Q: What does HSE give for the Ta–Y complex (Ta_Hf–Y_Zr) in HZO in Pc, monoclinic (polar orthorhombic phase, Hf and Zr in alternate (001) planes, charge -1, spin 1/2, about C1 symmetry, nucleus: Zr with 7 O at 2.05 to 2.25 Å, 3.46 Å from the atom with the most spin) (remark: hardly checked against measurements for such a metal; the isotropic part lacks core polarization)?
A: The axial ⁹¹Zr hyperfine coupling b (A∥ = a + 2b) is -0.40 MHz.

Task: estimate the DD-PBE0 on HSE06 geometries result for substitutional Co on the Zr site (Co_Zr) in monoclinic zirconia in P2₁/c, monoclinic (charge -1, spin 2, about C1 symmetry, nucleus: Zr with 7 O at 2.05 to 2.29 Å, 3.82 Å from the atom with the most spin) (remark: hardly checked against measurements for such a metal; the isotropic part lacks core polarization).
Answer: axial ⁹¹Zr hyperfine coupling b (A∥ = a + 2b) -0.73 MHz